{"formula": "Ir(hfac)(CO)2 adsorbed on Ir(111) precovered with 5.6 CO per nm²", "case": "1.61 nm² cell, hfac: hexafluoroacetylacetonate", "xc": "rev-vdW-DF2", "minimum Ir-Ir bond length between adsorbate and surface [Å]": 2.73, "d_min(C–Ir), adsorbate C to surface Ir [Å]": 1.94, "d_min(O–Ir), adsorbate O to surface Ir [Å]": 2.08, "longest Ir–C bond in the adsorbed species [Å]": 2.11, "longest C–O bond in the adsorbed species [Å]": 1.43, "longest Ir–O bond in the adsorbed species [Å]": 2.14}